Computed values

HSEsol run on CuLaSe2 in No. 14 finished: computed band gap = 1.7 eV
r2SCAN+U run on MoAgCs2F6 in No. 225 finished: magnetic moment = 0.3 μB per atom
r2SCAN run on Pd2RbGe2 in No. 139 finished: volume = 24 Å³ per atom
r2SCAN run on Ru2CeSi2 in No. 139 finished: formation energy = -0.9 eV per atom
r2SCAN run on BiXeF7 in P21/m finished: magnetic moment = 0.0 μB per atom
r2SCAN run on AcCa2P2 in No. 139 finished: magnetic moment = 0.0 μB per atom
r2SCAN run on Sr3Au8Sn3 in Immm finished: formation energy = -0.5 eV per atom
r2SCAN+U run on MnNi2Cl6 in No. 162 finished: formation energy = -1.2 eV per atom